A manganese-on-silicon substitution (MnSi) in 4H-SiC (4H polytype, quasi-cubic Si site, q = +1, spin moment 2 μB) was studied in r²SCAN, where its distance from Mn to C (the 4 nearest C) equals 1.91 Å and its stretching force constant between Mn and C (the 4 nearest C) equals 10.1 eV/Å².
Within GGA-PBEsol, manganese at an interstitial site (Mn_{i}) in cubic diamond (C) (q = +1) (remark: from a small supercell, whose images affect the defect strongly) is found to have a distance from Mn to C (the nearest C) of 1.74 Å, a distance from Mn to C (the 2nd to 4th nearest C) of 1.76 Å, a distance from Mn to C (the 5th to 7th nearest C) of 1.90 Å and a distance from Mn to C (the 8th to 10th nearest C) of 1.96 Å.